First-principles data

Crystal  System  Theory  Shortest central atom–ligand distance d(Cu–N) [Å]  Maximum Cu–N distance (central atom to ligand) [Å]  Distance between Cu and S [Å]  θ(N–Cu–N) [degrees]  Smallest ∠(N–Cu–S) [degrees]  θ<sub>max</sub>(N–Cu–S) [degrees]
gaseous Cu(nacnac)(SMe2)⁺  doublet, cation of: (dimethyl sulfide)(N,N'-dimethyl-2,4-pentanediiminato)copper  ωB97X-D3(BJ)  1.995  2.000  2.201  97  130  132